Computed values

[DFT (PBEsol)] Ga₂Nb₂Ti, (100)-oriented slab, about 14 Å thick (on the ordered crystal's own axes): lattice constant a = 3.491 Å, lattice constant b = 6.824 Å, mean distance to the nearest neighbour = 2.577 Å, height between the outermost atoms = 12.37 Å